DFT results

PBEsol run on Ti2CN (Pmmn), neutral C vacancy, 32-atom cell, from the pure elements finished: formation energy E_f = 0.89 eV